Formula & Symmetry & Method & Result \\
\hline
tetragonal titanium niobium iron boride (Ti$_2$NbFe$_5$B$_2$) & P4/mbm, #127 & DFT-r2SCAN & electron occupation of the 3d subshell per titanium atom 2.8; band center ε_3d − E$_F$ of occupied Ti states -1.94 eV; electron occupation of the 4d subshell per niobium atom 4.3; band center ε_4d − E$_F$ of occupied Nb states -2.82 eV; electron occupation of the 3d subshell per iron atom 6.9; band center ε_3d − E$_F$ of occupied Fe states -1.78 eV \\
Sc2Zr2Zn & I4/mmm & DFT-r2SCAN & V$_{zz}$ at the Sc nucleus -0.83 ×10²¹ V/m²; asymmetry parameter η of the Sc EFG tensor 0.00; magnitude of e²qQ/h at the Sc site 4.43 MHz; highest-frequency Sc NQR line 0.949 MHz; V$_{zz}$ at the Zr nucleus -0.26 ×10²¹ V/m²; asymmetry parameter η of the Zr EFG tensor 0.00 \\